First-principles data

Task: estimate the r2SCAN+rVV10 result for Ag (111) bonded to HfO$_{2}$ (111) (baddeleyite type) (remark: this method failed a lab check: a work of adhesion's change between two substrates).
Answer: interface separation energy 0.69 J/m2, W$_{ad}$ (capped at 2γ_metal) 0.69 J/m2 and wetting angle θ 116 °

Q: What does r2SCAN+rVV10 with dielectric-dependent hybrid r2SCAN band edges give for cubic CdSe (100) on top of ZnSnAs$_{2}$ (100), fit 3 (remark: not checked against measurements)?
A: The VBM of CdSe relative to ZnSnAs$_{2}$ is -0.95 eV and the CBM of CdSe relative to ZnSnAs$_{2}$ is 0.18 eV.

Task: estimate the r2SCAN with HSE06 band edges result for a HfMo$_{2}$ contact to ZnSe (001) (remark: this method failed its lab check).
Answer: electron Schottky barrier 0.94 eV and hole Schottky barrier 1.35 eV

Q: What does r2SCAN with hybrid band edges give for the Al$_{0.5}$Ho$_{0.5}$O$_{1.29}$N$_{0.14}$/4H-SiC heterojunction (remark: a learned potential made the glass; this method failed a lab check: barrier for electrons; 4f levels left out)?
A: The CBM of Al$_{0.5}$Ho$_{0.5}$O$_{1.29}$N$_{0.14}$ relative to 4H-SiC is 0.676 eV.

Q: What does r2SCAN+rVV10 give for AlInAs$_{2}$ (112) [zincblende (110)]/AlGaAs$_{2}$ (112) [zincblende (110)], fit 2?
A: The work of separation per unit interface area is 1.75 J/m2, the shortest interfacial contact distance is 2.44 Å and the dipole-induced energy shift at the interface is -0.12 eV.

Task: estimate the r2SCAN+rVV10 result for Pt$_{2}$B (0001)/MgAl$_{2}$O$_{4}$ (111).
Answer: shortest interfacial contact distance 2.32 Å and dipole-induced potential shift at the interface 3.33 eV

Task: estimate the r2SCAN+rVV10 result for CuZn(110) on HfO2(100) (polar orthorhombic hafnia structure).
Answer: interfacial spacing d 1.84 Å

Task: estimate the r2SCAN+rVV10 with HSE06 band edges result for Ga$_{2}$AsP (100) [zincblende (110)] on top of SiGe (110) (remark: not checked against measurements).
Answer: VBM of Ga$_{2}$AsP relative to SiGe -0.47 eV and CBM of Ga$_{2}$AsP relative to SiGe 0.28 eV

Task: estimate the r2SCAN with HSE06 band edges result for a PtTe$_{2}$ contact to 4H-SiC (000-1) (remark: this method failed its lab check).
Answer: electron Schottky barrier 1.65 eV and hole Schottky barrier 1.49 eV

Task: estimate the a dielectric-dependent hybrid + SOC result for the junction between LaScO$_{3}$ and PbTi$_{0.25}$Hf$_{0.75}$O$_{3}$ on a (001) KNbO$_{3}$ substrate (remark: this method failed a lab check: barrier for electrons).
Answer: CBM of PbTi0.25Hf0.75O3 relative to LaScO3 -2.404 eV

Q: What does HSE06 + SOC give for the junction between InSb0.5P0.5 and AlSb on a (001) InSb0.5P0.5 substrate?
A: The theoretical E$_{g}$(AlSb) is 1.470 eV.

Q: What does r²SCAN give for Ru$_{3}$Mo on top of HfO$_{2}$ (remark: a learned potential made the glass; this method failed a lab check: effective work function on HfO₂)?
A: The effective metal work function is 4.193 eV.

Q: What does r2SCAN with HSE06 band edges give for TaS2 on ZnO(000-1) (remark: this method failed its lab check)?
A: The electron Schottky barrier is 0.71 eV and the hole Schottky barrier is 1.79 eV.

Task: estimate the r2SCAN+rVV10 result for Sc$_{2}$C (01-11)/AlGaN$_{2}$ (010) [wurtzite (10-10)].
Answer: shortest interfacial contact distance 2.10 Å and dipole-induced potential shift at the interface -0.89 eV

Task: estimate the r2SCAN+rVV10 result for a GeH/MoSSe van der Waals heterostructure.
Answer: binding energy E$_{b}$ 9.99 meV/Å², vdW gap width 2.75 Å and interface dipole (ID) -0.002 eV

Task: estimate the HSE06 + SOC result for the junction between Ga$_{0.8125}$Al$_{0.1875}$N and GaN on a (10−10) GaN substrate (remark: this method failed a lab check: barrier for holes).
Answer: VBM of Ga0.8125Al0.1875N relative to GaN -0.096 eV

Task: estimate the r2SCAN with HSE06 band edges result for a Bi contact to CdS (000-1) (remark: this method failed a lab check: a barrier's change between two contacts on one III–V crystal; this method failed a lab check: a barrier's change between two nitrides or other such compounds on Si or Ge).
Answer: electron Schottky barrier 0.84 eV and hole Schottky barrier 1.33 eV

Task: estimate the r2SCAN+rVV10 result for I-42d SiO2(001), distorted by relaxation, on Fm-3m ZrN(100) (remark: this method missed its lab check).
Answer: ion-clamped dielectric constant of the film perpendicular to its plane 2.25

Q: What does r²SCAN give for crystalline TaZrC$_{2}$ on top of Al$_{2}$O$_{3}$, interfacial oxygen 4.5 nm⁻² (remark: a learned potential made the glass; this method failed its lab check)?
A: The effective metal work function is 3.900 eV.

Q: What does r²SCAN give for a LaSi contact to CdZnTe$_{2}$ (001)?
A: The specific interface energy γ$_{i}$ is -0.83 J/m2.

Q: What does r2SCAN+rVV10 give for CuAlSe$_{2}$ (103)/CuInSe$_{2}$ (103)?
A: The work of separation per unit interface area is 1.50 J/m2, the shortest interfacial contact distance is 2.40 Å and the dipole-induced energy shift at the interface is 0.00 eV.

Q: What does dielectric-dependent PBE0 give for the ZrO$_{2}$/InAs heterojunction (remark: a learned potential made the glass; this method failed its lab check)?
A: The theoretical forbidden gap width of the dielectric is 5.448 eV.

Q: What does r2SCAN+rVV10 give for P21/c ZnAs2(100) on I-42d CaGeN2(001)?
A: The work of separation per unit area is 1.41 J/m2, the shortest interfacial contact distance is 1.87 Å and the dipole-induced potential shift at the interface is 0.23 eV.

Q: What does r2SCAN+rVV10 give for BeTe (110)/ZnGeAs$_{2}$ (110)?
A: The work of separation per unit interface area is 1.35 J/m2, the shortest interfacial contact distance is 2.20 Å and the dipole-induced energy shift at the interface is -0.17 eV.